Simulation summary

vacant As site close to the coherent, pseudomorphic In₀.₅Al₀.₅As/In₀.₅Ga₀.₅As(001) interface, 3.7 Å into the In0.5Ga0.5As from interface 1, at a site bonded to 2 Ga + 2 In, Fermi level at the VBM of In0.5Ga0.5As, against grey As by HSE06 hybrid DFT (remark: one site in one model; not checked against measurements) => formation energy for a defect charge of +3 2.68 eV, formation energy for a defect charge of +2 2.68 eV, formation energy for a defect charge of +1 2.10 eV, formation energy for a defect charge of 0 2.88 eV, formation energy for a defect charge of -2 4.76 eV
atomic H adsorbed on Al-terminated RuAl(100) precovered with 11.2 CO per nm², 1.07 nm² cell by rev-vdW-DF2 (remark: this method missed its lab check on clean surfaces; an adsorbed state may be short-lived) => formation energy with H₂(g) as the reference state -0.19 eV, adsorption energy difference from the bare surface (positive if weaker) 0.00 eV
O interstitial in 10:1:1 (In:Ga:Zn) amorphous In-Ga-Zn oxide, at a site where it rests at charge 0 as a peroxide ion, with O bonded to In at 2.17 Å, In at 2.21 Å, and O bonded to In at 2.16 Å, In at 2.24 Å, Fermi level at the conduction band minimum, against ½O2 by HISS (remark: a learned potential made the glass; not checked against measurements, and a related check on crystals missed; one site in one model; includes a lasting rearrangement of the glass) => energy of formation for charge state 0 0.40 eV
an O vacancy near the interface of HfO2 on GaAs(110), 5.4 Å into the amorphous HfO2 from interface 1, the upper (110) face of GaAs against HfO2, at a site bonded to 3 Hf, Fermi level at the VBM of GaAs, against O2 molecules by HISS (remark: one site in one model; not converged with the cell's size; a lower structure may be missing; not checked against measurements) => formation energy for a defect charge of +2 4.37 eV
La_Si point defect close to the interface of amorphous La₂O₃ on amorphous SiO₂, 2.7 Å into the amorphous SiO2 from interface 1, at a site bonded to 4 O, Fermi level at the VBM of amorphous La2O3, against double hcp La and Si by r2SCAN meta-GGA (remark: one site in one model; includes a wider rearrangement of the stack; not converged with the cell's size; not checked against measurements) => formation energy for a defect charge of -1 1.12 eV
tmm adsorbed on Al-terminated NiAl(100), tmm: trimethylenemethane by optB88-vdW//rev-vdW-DF2 (remark: the same calculation in rev-vdW-DF2 missed its lab check) => formation energy ΔEf with respect to gaseous CH₄ and H₂ 1.63 eV
cyclic C(CH₃)(SiCl)CHCHCHCH adsorbed on the Si-terminated HfSi(210) surface (lattice parameters b < c < a) by rev-vdW-DF2 (remark: this method missed its lab check; some starts fell apart, so it may be short-lived) => formation energy with CH₄(g), SiH₄(g), HCl(g) and H₂(g) as reference species 3.87 eV
V_O near the Al₂O₃/Si(001) interface, 0.5 Å into the amorphous Al2O3 from interface 2, the lower (001) face of Si against Al2O3, at a site bonded to 1 Al + 1 Si, Fermi level at the VBM of Si, against O2 molecules by HISS (remark: one site in one model; not checked against measurements) => formation energy for a defect charge of 0 5.19 eV
AlHCp adsorbed on Al-terminated Ni2Al3(10-11) by RPBE//rev-vdW-DF2 (remark: the same calculation in rev-vdW-DF2 missed its lab check) => formation energy (reference species: Al(s), CH₄(g), H₂(g)) 6.12 eV
CHOH adsorbed on Ru(0001) precovered with 2.9 tmm per nm², 1.02 nm² cell, tmm: trimethylenemethane by optB88-vdW//rev-vdW-DF2 (remark: the same calculation in rev-vdW-DF2 missed its lab check on clean surfaces; an adsorbed state may be short-lived) => energy of formation from CH₄(g), H₂O(g) and H₂(g) 1.80 eV, adsorption energy difference from the bare surface (positive if weaker) 0.63 eV
an O vacancy near the interface of amorphous HfO2 on monolayer WSe2, 6.3 Å into the amorphous HfO2 from interface 1, at a site bonded to 3 Hf, Fermi level at the VBM of monolayer WSe2, against O2 molecules by r2SCAN+rVV10 (remark: one site in one model; a nearby site is lower; a lower state of another sort isn't counted; includes a wider rearrangement of the stack; not converged with the cell's size; a lower structure may be missing; not checked against measurements) => formation energy for a defect charge of +2 3.16 eV
O vacancy near the interface of nitrided SiO2 on 4H-SiC(11-20), 2.6 Å into the amorphous SiO2 from interface 1, at a site bonded to 2 Si, Fermi level at the VBM of 4H-SiC, against O2 molecules by HSE06 hybrid DFT (remark: one site in one model; a charge may be bound only by the small cell; not checked against measurements) => formation energy for a defect charge of +1 6.60 eV
adsorbed CH₂ on Al-terminated Al₃Ti(110) carrying 12.1 pre-adsorbed C per nm², 1.4 nm² cell by r2SCAN+rVV10//rev-vdW-DF2 (remark: the same calculation in rev-vdW-DF2 missed its lab check on clean surfaces; the surface itself rearranges; the layer rearranges into a lower form than its reference; an adsorbed state may be short-lived; the search may have missed a lower arrangement of the layer; may include a further rebuilding of the surface) => formation energy ΔEf with respect to gaseous CH₄ and H₂ -0.65 eV, adsorption energy difference from the bare surface (positive if weaker) -1.54 eV
OOH on PF₃/Rh(111) at a precoverage of 3.0 PF₃/nm², 1.01 nm² cell by r2SCAN+rVV10//rev-vdW-DF2 (remark: the same calculation in rev-vdW-DF2 missed its lab check on clean surfaces; an adsorbed state may be short-lived; the slab's lower magnetic state isn't used) => formation energy ΔEf with respect to gaseous H₂O and H₂ 3.15 eV
interstitial O near the interface of HfO2 on Si(001), 0.7 Å into the Si from interface 1, the upper (001) face of Si against HfO2, bonded to 2 Hf + 1 Si at charge 0, bonded to 3 Hf at charge -2, Fermi level at the VBM of Si, against O2 molecules by r2SCAN meta-GGA (remark: one site in one model; includes a wider rearrangement of the stack; its rebonding leaves an atom further out short of a bond; not converged with the cell's size; its depth differs with its charge; not checked against measurements) => formation energy for a defect charge of -1 -1.98 eV
CH₃CNHCH adsorbate on the Co/Si-terminated CoSi₂(110) facet by rev-vdW-DF2 (remark: this method missed its lab check) => energy of formation from CH₄(g), NH₃(g) and H₂(g) 2.86 eV